Within r²SCAN+rVV10, a surface Rh atom (bonded to 9 Rh, and to C and Co of the adsorbate; 0.2 Å above the adsorbate-free surface's top heavy atom; one of 2 alike) beside reacted Co(CO)3(NO) (split into C2CoNO3 (on Rh) and CO (on Rh)) on pristine rhodium (111) substrate (1.01 nm⁻² coverage) (remark: other products may be lower) is found to have a smallest bond length d(Rh–Rh) of 2.65 Å, a max. Rh-Rh bond distance of 2.81 Å, a distance from surface Rh to the bonded C atom of the adsorbate of 1.95 Å and a distance from surface Rh to the bonded Co atom of the adsorbate of 2.52 Å.